| crystal | space group | system | theory | remark | computed bandgap [eV] | experimental value |
|---|---|---|---|---|---|---|
| monoclinic Ge3S2I2 | C2/m | 2D sheet, 1-layer slab | HISS+SOC | - | 1.93 | - |
| rhombohedral SrPdF6 | R-3m | - | DFT-r2SCAN | - | 2.47 | - |
| orthorhombic Li2ZnGeO4(110) slab | Pmn21 | d_slab = 8.2 Å | HISS | - | 5.75 | - |
| TiCo | - | (001) slab, thickness ≈ 8 Å | HSE12 | - | 0.00 | - |
| Ti4CuZn | - | (110) film, about 10 Å thick | DFT-HSE06 | - | 0.00 | - |
| hexagonal Ba2Ag3In6(10-10) slab | P-62m | d_slab = 7.4 Å | DFT-HSE06 | - | 0.00 | - |
| Nb3AgHg | Fmm2 | - | HISS | - | 0.00 | - |
| orthorhombic SrCrMn2F8(010) slab | Cmmm | d_slab = 11.1 Å | DFT-HSE06 | not the ground state | 3.12 | - |
| monoclinic Sr2IrPtGa4 | Pm | - | rVV10 | - | 0.00 | - |
| Ti2NbCo3 | Imma | (001) surface, 17.6 Å film | DFT-r2SCAN | - | 0.00 | - |
| AlB2-type TaB2(10-11) slab | P6/mmm | d_slab = 4.1 Å | DFT-HSE06 | - | 0.00 | bulk TaB2 (P6/mmm): band gap 0 eV (metallic, no gap) |
| LaYZn2In2 | P-3m1 | (11-20) surface, 4.6 Å film | DFT-PBEsol | - | 0.00 | - |